compound  symmetry  functional  result
Sr2AgAl  Amm2  r2SCAN  volumetric mass density 3.905 g/cc; nearest-neighbor distance averaged over all atoms 2.974 Å; a-axis lattice constant 4.685 Å; lattice constant b 4.950 Å; c 11.37 Å; ⟨d⟩ from the Al site to its 2 NNs 2.616 Å
Cs2AlH5  P4/mmm  HSE06  volumetric mass density 3.122 g/cc; nearest-neighbor distance averaged over all atoms 2.080 Å; a-axis lattice constant 6.389 Å; c 3.881 Å; ⟨d⟩ from the Cs site to its 10 NNs 3.059 Å
MgZrMn4  F-43m  r2SCAN  volumetric mass density 6.925 g/cc; nearest-neighbor distance averaged over all atoms 2.558 Å; a-axis lattice constant 6.851 Å; ⟨d⟩ from the Mn site to its 6 NNs 2.422 Å
Ba6BiSb2Br3  C2/m  r2SCAN  volumetric mass density 4.869 g/cc; nearest-neighbor distance averaged over all atoms 3.461 Å; a-axis lattice constant 8.736 Å; lattice constant b 15.13 Å; c 8.349 Å; β (conventional cell) 110.4 deg
ZrAgGa2  P4/mmm  r2SCAN  volumetric mass density 8.028 g/cc; nearest-neighbor distance averaged over all atoms 2.886 Å; a-axis lattice constant 4.213 Å; c 3.946 Å; ⟨d⟩ from the Ag site to its 12 NNs 2.917 Å
Ti5Ta  P-1  r2SCAN  volumetric mass density 6.697 g/cc; nearest-neighbor distance averaged over all atoms 2.737 Å; a-axis lattice constant 2.854 Å; lattice constant b 5.453 Å; c 7.101 Å; ⟨d⟩ from the Ta site to its 8 NNs 2.778 Å
In2GaSbAs2  Imm2  r2SCAN  volumetric mass density 5.537 g/cc; nearest-neighbor distance averaged over all atoms 2.556 Å; a-axis lattice constant 4.326 Å; lattice constant b 12.91 Å; c 6.135 Å; ⟨d⟩ from the Sb site to its 4 NNs 2.737 Å
Mg2HfO4  C2/m  r2SCAN  volumetric mass density 5.468 g/cc; nearest-neighbor distance averaged over all atoms 1.975 Å; a-axis lattice constant 10.95 Å; lattice constant b 3.290 Å; c 5.117 Å; β (conventional cell) 106.4 deg
Zn5S4Se  Cm  r2SCAN  volumetric mass density 4.399 g/cc; nearest-neighbor distance averaged over all atoms 2.343 Å; a-axis lattice constant 12.77 Å; lattice constant b 3.850 Å; c 9.430 Å; β (conventional cell) 119.5 deg
SnPbSi2O8  Cmm2  PBEsol  volumetric mass density 6.857 g/cc; nearest-neighbor distance averaged over all atoms 1.843 Å; a-axis lattice constant 6.348 Å; lattice constant b 6.430 Å; c 6.052 Å; ⟨d⟩ from the Pb site to its 6 NNs 2.126 Å
TiTaWRu3  P3m1  r2SCAN  volumetric mass density 13.19 g/cc; nearest-neighbor distance averaged over all atoms 2.630 Å; a-axis lattice constant 4.367 Å; c 5.456 Å; ⟨d⟩ from the W site to its 14 NNs 2.869 Å
Si5Ge  P3m1  r2SCAN  volumetric mass density 2.871 g/cc; nearest-neighbor distance averaged over all atoms 2.362 Å; a-axis lattice constant 3.873 Å; c 9.485 Å; ⟨d⟩ from the Ge site to its 4 NNs 2.387 Å